Computed values

r²SCAN gives a Zn atom (bonded to 4 O; 3.49 Å from the defect) at an O vacancy holding one H (charge +1; as H on metal; the missing O was bonded to 4 Zn; nearest metals Zn at 1.9 Å, Zn at 2.0 Å, Zn at 2.1 Å, Zn at 2.7 Å and Zn at 3.4 Å) in amorphous In-Zn oxide (In:Zn = 1:3) (remark: not checked against measurements; a learned potential made the glass; without the cell's charged background, about 0.2 eV higher per unit of positive charge; with the core hole its sign may differ) an initial-state Zn 1s core-level shift (CLS) from the mean Zn binding energy in the defect-free film of 0.21 eV and a ΔE<sub>B</sub>(Zn 1s, initial state) with respect to the same site in the defect-free cell of 0.14 eV. r2SCAN molecular dynamics gives one impact of a neutral 50 eV Ar atom on pristine Mo(110) (incident at 75° from the normal, on a line that passes 1.79 Å from Mo at the top and 1.24 Å from Mo at the top, slab at 0 K) (remark: the error in the total energy is over a tenth of the energy lost; one trajectory, not a mean) a residual kinetic energy of the retained atoms when the run ends at 223 fs of 0.46 eV, a ΔPE at the last time step (223 fs) of 0.31 eV and a dissipated energy E<sub>diss</sub> from damping that mimics the surrounding solid (end of run, 223 fs) of 0.30 eV. RPBE on r2SCAN geometries gives K at an W site in a-W<sub>64</sub>B<sub>20</sub>N<sub>16</sub> (mean over sites) (remark: not checked against measurements; a learned potential made the glass; only 1 site gave a value; sites were chosen for an easy hop of the host's atom) a binding energy with an adjacent tungsten vacancy, positive when binding is favorable of 1.34 eV. rev-vdW-DF2//r2SCAN+rVV10 predicts that the reaction O-H* + ZnEt2 → O-ZnEt* + C2H6 (first ligand exchange) on chlorinated α-Al<sub>2</sub>O<sub>3</sub>(0001) with 5.1 terminal Cl/nm² and 5.1 bridging OH/nm² (1.37 nm² cell) (remark: r2SCAN+rVV10 missed its lab check on barriers; a lower path may exist) has an energy barrier measured from the adsorbed state of 0.73 eV, an apparent barrier referenced to separated reactants of 0.48 eV, a reverse activation barrier with an intermediate as starting state of 2.40 eV and a maximum uphill energy along the full pathway through desorption, from any state to any later one of 0.73 eV. r²SCAN predicts that Ni3Si (Pm-3m) (L12 structure, in tension along [110], other stresses relaxed) has a smallest Christoffel matrix eigenvalue ρv² over all directions at 2.5% tensile strain of 76.7 GPa. HSE06 on r2SCAN geometries predicts that an O atom (bonded to 2 In and 2 Zn; 3.65 Å from the defect) at interstitial H (charge -1; as H on metal; nearest metals Zn at 1.7 Å, Zn at 1.8 Å, In at 2.9 Å, Zn at 3.0 Å and Zn at 3.2 Å) in a-InZnO (In:Zn = 1:2) (remark: such values missed their lab check; a learned potential made the glass; usually not the lowest form at this charge) has an oxygen-17 quadrupolar coupling C_Q of 1.68 MHz. r2SCAN with HSE06 band edges gives an Ir substitutional on Mg in magnesium aluminum oxide spinel (Fd-3m, cubic) (in the growth that favours it most, with chemical potentials relative to the elements of 0 eV for Ir and -4.82 eV for Mg) (remark: an unsure finite-size correction; not checked against measurements) a defect formation energy of the +4 charge state for E<sub>F</sub> at the valence band edge of -2.05 eV, a defect formation energy of the +3 charge state for E<sub>F</sub> at the valence band edge of -2.46 eV and a defect formation energy of the -3 charge state for E<sub>F</sub> at the valence band edge of 21.98 eV. DFT-LDA gives tetragonal (P42/nmc) HfO2 with Y on 12.5% of the cation sites and W on 6.25% of the cation sites (stress-free, one quasi-random Hf26Y4W2O64 cell) (remark: not checked against measurements; the tetragonal cell is distorted, and is tetragonal only on average) a direction-averaged optical permittivity of 5.22. r2SCAN ΔSCF on r2SCAN+rVV10 geometries gives a surface Si atom (bonded to H and 2 Si, and to F of the adsorbate; 0.1 Å above the adsorbate-free surface's top heavy atom) beside adsorbed atomic F on Si(100)-(2×1) with two H atoms per dimer, one at each end (coverage 0.85 per nm²) (remark: its lab check passed, but had no case like this; a bond of the surface opens) a Si 2p3/2 BE (vs. E<sub>vac</sub> of the adsorbate-free surface, one-point calibration to experiment) of 105.24 eV, a Si 2p3/2 BE shift from the substrate signal of 1.39 eV, an initial-state Si 2p3/2 chemical shift referenced to the substrate signal of 0.73 eV and a Si 2p3/2 final-state shift vs. the substrate line of 0.66 eV. ωB97X-D3(BJ) gives gaseous ZrCl3(NiPr2) (name: trichloro(diisopropylamido)zirconium) a zero-point energy E<sub>ZP</sub> of 5.444 eV. GGA-PBEsol gives the band of the symmetric N-C stretch of CH3 bonded to N (4 modes per cell) at the reacting site after the step Hf(NMe2)4 → Hf(NMe2)3* + NMe2* on pristine Ir(111) (1.0 nm² cell) (remark: the product may have lower forms) an average length of the stretching bonds of 1.457 Å. r2SCAN+rVV10 gives polar orthorhombic (Pca21) Hf0.5Zr0.5O2 with Sc on 12.5% of the cation sites and W on 6.25% of the cation sites (stress-free, one quasi-random Hf13Zr13Sc4W2O64 cell, uniform polarization reversal with oxygen crossing the cation planes, through Pbcm) a mean anion–cation relative displacement of 0.719 Å and a Z* of an anion averaged over its travel of -2.05 e. a mean-field microkinetic model on rev-vdW-DF2 (worse than guessing on published processes) gives thermal ALD of TiAl on Al-terminated γ-TiAl(110) from TiCpCl3, then Al(C2H5)3 (doses: 10 Pa for 2 s then 100 Pa for 10 s, with 5 s purges) (remark: this model missed its lab check; the model has no sink for the precursor's carbon, so any that stays limits growth; no growth of TiAl, with solid C favoured; that may be false, as this functional puts deposition too far uphill; the co-reactant alone keeps depositing its own metal; not yet steady) a net GPC (Al, 400 °C) of 0.14 atoms/nm² and a net GPC (Ti, 400 °C) of 0.0073 atoms/nm². HISS gives an O vacancy near the interface of SiO2 on Ge(001) (2.8 Å into the amorphous SiO2 from interface 2, at a site bonded to 2 Si) (remark: one site in one model; one charge is only metastable; the same calculation in HSE06 missed its lab check) a +1/0 CTL with respect to the VBM of Ge of -1.65 eV. r²SCAN predicts that Al_In with added F near the a-HfO<sub>2</sub>/a-In<sub>2</sub>O<sub>3</sub> interface (0.3 Å into the amorphous In2O3 from interface 1) (remark: one site in one model; one charge is only metastable; the glass itself may hold the carrier; the passivant doesn't stay bonded at the defect; includes a wider rearrangement of the stack; involves a charge at which the stack's own anions bond to each other; its depth differs with its charge; the same calculation in HSE06 missed its lab check) has an ε(+1/0) − E<sub>VBM</sub>, a-In<sub>2</sub>O<sub>3</sub> of -0.21 eV. HSE06 ΔSCF gives a Ga atom (bonded to 1 O at 1.91 Å and 3 N at 1.93 to 1.94 Å; bonded to the added O; 1.7 Å into the GaN from the interface at the N face (000-1) of GaN) at an N dangling bond (backed by three Ga) with O in place of the N (charge 0; 1.2 Å into the GaN from the interface at the N face (000-1) of GaN) in a stack of GaN(0001) with an overlayer of Al<sub>2</sub>O<sub>3</sub> (remark: atoms' shifts narrowly missed their lab check; one small model of the interface; the glass has partly ordered) a ΔE<sub>B</sub>(Ga 2p) relative to the same atom in the defect-free system of 0.20 eV. ωB97X-D3(BJ) predicts that the gas-phase protolysis Al(CH3CH(CH3)O)(CH3)2 + HBr → Al(CH3)2Br + CH3CH(CH3)OH has a r_Al–Br (new bond in product 1) of 2.27 Å, a Mayer bond order of the new Al-Br bond in the first product of 1.12, a charge on Al in the first product from Hirshfeld population analysis of 0.55 e, a H-O distance (new bond, second product) of 0.96 Å and a BO_Mayer(H–O) of the new bond in product 2 of 0.98. HSE06 on r2SCAN geometries predicts that substitutional Ni on the Si site at the C core of the vacancy Frank partial in SiC (silicon carbide) (P6<sub>3</sub>mc, hexagonal) (4H polytype, Burgers vector 1/4[0001], line along ⟨11-20⟩, fault plane (0001), lowest core structure found, one defect per 12.3 Å of line) (remark: not checked against measurements; an electronic state is unsure) has a stable q (core site, E<sub>F</sub> − E<sub>V</sub> = E<sub>g</sub>/2) of 0.00 e, a most stable charge state in the bulk with the Fermi level at mid-gap of -1 e, an ε(+2/+1) − E<sub>VBM</sub>,bulk at the core of 0.82 eV, an ε(+1/0) − E<sub>VBM</sub>,bulk at the core of 1.09 eV, a charge transition level ε(+1/0) in the bulk, relative to the VBM of 0.41 eV and a charge transition level ε(0/-1) in the bulk, relative to the VBM of 0.82 eV. rev-vdW-DF2 gives Zr(CH3O)(MeCp)(CH3) adsorbed on Al-terminated D023-ZrAl3(110) a net charge of the adsorbed species by Bader analysis of -0.46 e, a ΔΦ upon adsorption (1 adsorbate per 2.45 nm²) of -0.44 eV and an ω<sub>max</sub> of the adsorbate (harmonic) of 3145 cm^-1. r²SCAN predicts that a Na substitutional on Mo in Mo<sub>2</sub>C (dimolybdenum carbide) (Pbcn, orthorhombic) has a net Bader charge of sodium of 0.77 e, a local magnetic moment on Na of 0 Bohr magnetons, an Ω<sub>rel</sub> of 2.8 Å^3 and a nearest Na–C separation of 2.21 Å. HSE06 ΔSCF on r2SCAN+rVV10 geometries gives a surface O atom (bonded to 2 Hf, and to Zr of the adsorbate; 0.1 Å above the adsorbate-free surface's top heavy atom) beside intact adsorbed Zr(NMe2)4 on clean monoclinic HfO<sub>2</sub>(-111) surface (coverage 0.76 per nm²) (remark: its lab check passed, but had no case like this) an O 1s BE (vs. E<sub>vac</sub> of the adsorbate-free surface, one-point calibration to experiment) of 534.76 eV and an O 1s BE shift from the substrate signal of -0.73 eV. HISS + one-dimensional multiphonon theory with HSE06 coupling predicts that a vanadium substitutional on Al in AlN (aluminum nitride) (net spin 0 μB at charge +2 and 1 μB at charge +1) (remark: other routes probably dominate; such values missed their lab check badly, and real capture can be far faster) has a σ<sub>p</sub>(T = 300 K) for direct multiphonon capture of a hole at a defect of charge +1 of 5.8e-23 cm². RPBE//rev-vdW-DF2 gives SiH<sub>2</sub>CH<sub>3</sub> adsorbed on a silicon-terminated Mo<sub>3</sub>Si(110) slab precovered with 8.9 chlorine atoms per nm² (1.35 nm² cell) (remark: the same calculation in rev-vdW-DF2 missed its lab check on clean surfaces; the layer rearranges into a higher form than its reference, and a lower one may exist) an E<sub>form</sub> (ref. CH<sub>4</sub>(g), SiH<sub>4</sub>(g), H<sub>2</sub>(g)) of 2.11 eV and a ΔΔE_ads vs. clean surface (positive = weaker binding) of 2.52 eV. binary-encounter-Bethe (BEB) theory on G0W0 levels//ωB97X-D3(BJ) gives gaseous InBr2I (name: dibromoiodoindium) (remark: not checked against measurements) an electron-impact ionisation rate coefficient for Maxwellian electrons at kT = 2 eV of 6.4e-16 m³/s, an electron-impact ionisation rate coefficient for Maxwellian electrons at kT = 3 eV of 5.2e-15 m³/s, an electron-impact ionisation rate coefficient for Maxwellian electrons at kT = 5 eV of 3.2e-14 m³/s and an electron-impact ionisation rate coefficient for Maxwellian electrons at kT = 10 eV of 1.5e-13 m³/s. r2SCAN-D4//ωB97X-D3(BJ) gives the reactant complex of the gas-phase protolysis Ta(CH3)3Cl2 + CH3SH → Ta(CH3S)(CH3)2Cl2 + CH4 (singlet) (remark: not checked against measurements) an enthalpy at 298 K with respect to the infinitely separated reactants of -19.2 kJ mol⁻¹. DD-PBE0 on r2SCAN+rVV10 geometries predicts that a coherent periodic TiO<sub>2</sub>/HfO<sub>2</sub> multilayer in the anatase structure with (100)-oriented layers (2 and 1 cation planes in turn, stress-free, space group Imma) (remark: not checked against measurements; functionals give different space groups) has a calculated E<sub>gap</sub> of 3.94 eV. HSE06 on r2SCAN+rVV10 geometries predicts that an antiparallel bilayer of GaSe-type InS on SnSe2 in AbC BaaB stacking (sites lettered from the bottom, anions in capitals, strained to a common lattice) (remark: not checked against measurements) has an E<sub>VBM</sub> − E<sub>vac</sub>(top) at 0.25 of the way from Γ to M of -6.616 eV, a contribution of layer 1 from the bottom to the valence band maximum of 100 %, a contribution of layer 2 from the bottom to the valence band maximum of 0.00 %, a vacuum-aligned CBM at M (top-side vacuum reference) of -5.149 eV, a projected weight of the lowest-energy conduction band state on layer 1 from the bottom of 98 % and a projected weight of the lowest-energy conduction band state on layer 2 from the bottom of 2 %. CCSD(T)//ωB97X-D3(BJ) gives the gas-phase dissociation ZrCpF2 → ZrCpF + F (remark: not checked against measurements) a bond dissociation energy at 0 K of 6.73 eV. DD-PBE0 on HSE06 geometries gives a Si substitutional on Zr adjacent to an Y substitutional on Zr in m-zirconium dioxide (charge 0, spin 1/2, about C1 symmetry, nucleus: Si with 4 O at 1.63 to 1.69 Å, part of the defect, 3.23 Å from the atom with the most spin) (remark: a lower, rearranged state exists) a N↑ − N↓ in the atom's Voronoi cell of -0.001 electrons. PBEsol on rescaled r2SCAN geometries gives a P interstitial in PtAl<sub>2</sub> (platinum dialuminide) (Fm-3m, cubic) (P takes a site of Pt and pushes that atom out, under 1 bar each of PH3 and H2, if no compound forms) (remark: not checked against measurements; the lowest interstitial has a host atom off its site, which may take a high barrier to reach; in the undisturbed crystal it would dissolve less, bind to vacancies much more strongly and perhaps move faster; beyond the dilute limit, so only a formal value) a log₁₀ c<sub>eq</sub> (dissolved P atoms per host atom, T = 100 °C) of 5.4, a log₁₀ c<sub>eq</sub> (dissolved P atoms per host atom, T = 400 °C) of 3.7 and a log₁₀ c<sub>eq</sub> (dissolved P atoms per host atom, T = 800 °C) of 3.0. r²SCAN gives a Si substitutional on In adjacent to an In vacancy in CuAu-type InGaAs<sub>2</sub> (In and Ga in alternate (001) planes (the real alloy is mostly random), charge -2, Cs symmetry, local vibrational mode: the highest of 3) a proportion of the vibrational mode's kinetic energy localised on the silicon of the defect of 0.82, a fraction of the mode's kinetic energy on one As atom 2.40 Å from the defect Si atom of 0.10, a fraction of the mode's kinetic energy on one As atom 2.43 Å from the defect Si atom of 0.04 and a vibration angle of the defect's Si atom with respect to the c-axis of 81 deg. r2SCAN ΔSCF on r2SCAN+rVV10 geometries gives a C atom (bonded to 3 H and C; one of 4 alike) of intact adsorbed Zr(NEtMe)4 on bare β-Si<sub>3</sub>N<sub>4</sub> (0001) surface (coverage 0.67 per nm²) (remark: its lab check passed, but had no case like this; the surface is metastable, as it has a lower form; partly dissociated, with a bond stretched by over 18%) a C 1s BE (vs. E<sub>vac</sub> of the adsorbate-free surface, one-point calibration to experiment) of 290.46 eV.